1. HfPt₄Se₉Te [P3m1], biaxial ε_∥ = +1.6%, (0001) plane: GFN1-xTB (tight binding) (remark: doubtful: it relaxed to a cell whose proportions differ from the given one's by over 8%) average volume per atom 20.2 Å³/atom
2. Y₂HfZrSb₂ [Immm]: r²SCAN average volume per atom 25.2 Å³/atom
3. BaPdP [P6₃/mmc]: HSE ΔH_f -1.07 eV/atom
4. Ge₂Bi₂S₅ [P3̄m1]: evGW0@PBEsol calculated direct band gap 0.871 eV
5. MgY₂F₈ [C2/m], +3% axial strain along [010] at fixed cross-section: r²SCAN+D3(BJ)-ATM lowest zone-centre optic mode frequency (negative when imaginary) 114.5 cm⁻¹, mean high-frequency relative permittivity 2.243, polarization-averaged long-wavelength refractive index 1.498
6. MgZnHfO4 [Cm]: RPA@r²SCAN ΔH_f -2.91 eV/atom
7. LuAlSi [I4₁md]: GGA-PBEsol ΔH_f -0.51 eV/atom
8. RhCuTe₄ [P2/m]: MS-B86bl (remark: doubtful: it includes the strain energy of another functional's geometry) ΔH_f -0.26 eV/atom